Simulation summary

According to r2SCAN meta-GGA, V_O–N complex near the a-HfO₂/a-SiO₂ interface (2.7 Å into the a-HfO₂ from interface 1) (remark: one site in one model; includes a wider rearrangement of the stack; a lower structure may be missing; the passivant doesn't stay bonded at the defect; not checked against measurements) has an energy released on binding a free N atom, with the Fermi level at the valence-band maximum of amorphous HfO₂ of 3.11 eV. According to HISS, the N-decorated V_O near the interface between the (100) face of orthorhombic Hf₀.₅Zr₀.₅O₂ and amorphous Al₂O₃ (0.0 Å into the a-Al₂O₃ from interface 1) (remark: one site in one model; not checked against measurements) has an E_bind of N (isolated-atom reference, positive = stable against loss of the atom), same charge +1 with and without the atom of 3.88 eV, an E_bind of N (isolated-atom reference, positive = stable against loss of the atom), same charge 0 with and without the atom of 6.23 eV, an E_bind of N (isolated-atom reference, positive = stable against loss of the atom), same charge -1 with and without the atom of 9.05 eV and a binding energy (positive if bound) relative to a free N atom (Fermi level at the CBM of orthorhombic Hf0.5Zr0.5O2) of 9.05 eV. According to HISS, an O vacancy with added N near the interface of amorphous Al2O3 on amorphous InGaZnO4 (6.6 Å into the amorphous InGaZnO4 from interface 2) (remark: one site in one model; a lower structure may be missing; includes a wider rearrangement of the stack; an unsure charge correction; its depth differs with its charge; not checked against measurements) has an E_bind of N (isolated-atom reference, positive = stable against loss of the atom), same charge +2 with and without the atom of 1.47 eV. At the r2SCAN meta-GGA level, V_O–N complex near the a-SiO₂/a-InGaZnO₄ interface (2.2 Å into the a-InGaZnO₄ from interface 2) (remark: one site in one model; not checked against measurements) shows an E_bind of N (isolated-atom reference, positive = stable against loss of the atom), same charge 0 with and without the atom of 4.46 eV. At the HSE06 hybrid DFT level, V_O–N complex near the a-HfO₂/a-InGa₃Zn₂O₈ interface (1.0 Å into the a-HfO₂ from interface 1) (remark: one site in one model; includes a wider rearrangement of the stack; a lower structure may be missing; the defect moves or rebonds away from this site; not checked against measurements) shows an E_bind of N (isolated-atom reference, positive = stable against loss of the atom), same charge +2 with and without the atom of 1.72 eV, an energy released on binding a free N atom, with the Fermi level at the valence-band maximum of amorphous InGa₃Zn₂O₈ of 9.37 eV and a binding energy Eb referenced to an isolated N atom, positive for a bound state, for the Fermi level at the middle of the amorphous InGa₃Zn₂O₈ band gap of 5.08 eV.